Calculated properties

## Al$_{2}$Ga$_{3}$Y [P$\bar{3}$m1], (10$\bar{1}$0) slab, 7.8 Å thick film
PBEsol results
work function: 4.39 eV

## La$_{3}$SO$_{3}$ [R$\bar{3}$]
r2SCAN results
theoretical widest gap near the Fermi level: 2.833 eV
theoretical gap between filled and empty levels: 0.425 eV